Calculated properties

Crystal; Symmetry; System; Method; Result
FeCo6 intermetallic; C2/m; -; r²SCAN; "shear modulus 110 GPa; Young's modulus 279 GPa"
HfSnO4; Cmmm; -; r²SCANh; "computed least direct gap 4.01 eV; computed band gap with spin-orbit coupling 4.02 eV; density 8.15 g/cm³; energy above competing phases 27 meV/atom"
SrAu9Zn3; C2/m; -; r²SCAN, with independent particles; "film's extinction coefficient k at 365 nm 2.15; film's refractive index n at 365 nm 1.44"
copper mercury gallium sulfide (CuHg2GaS4); I-42m; (001) slab; r²SCAN; ionization energy 5.08 eV